Simulation summary

rhombohedral technetium iron aluminum germanide (Tc₄Fe₂AlGe) [No. 166]; PBE; energy of formation -0.12 eV/atom
tetragonal AsN₂SbTh₂ [No. 115]; r2SCAN+rVV10; energy of formation -1.53 eV/atom
tetragonal thorium monotelluride [No. 109]; r²SCAN; energy of formation -1.21 eV/atom
PbGeTe2 [R3m]; r2SCAN+rVV10; energy of formation -0.23 eV/atom
monoclinic sodium strontium lead oxide (Na₂Sr₂PbO₅) [No. 5]; r²SCAN; energy of formation -2.06 eV/atom
K2SnTe3 [Cmc21]; r2SCAN+rVV10; energy of formation -0.72 eV/atom
α-caesium tin bromide; r²SCAN; energy of formation -1.36 eV/atom
Na3Au [P63/mcm]; r²SCAN; energy of formation -0.14 eV/atom
rhombohedral rubidium thallium lead oxide (Rb₃TlPb₄O₆) [No. 146]; r²SCAN; energy of formation -1.27 eV/atom
monoclinic CuIIn₂S₃ [No. 8]; r2SCAN+rVV10; energy of formation -0.62 eV/atom
triclinic As₄BaK₂S₁₀ [No. 1]; r2SCAN+rVV10; energy of formation -0.63 eV/atom
rhombohedral Ba-Cu-In compound BaCu₂In [No. 166]; PBEsol; energy of formation -0.15 eV/atom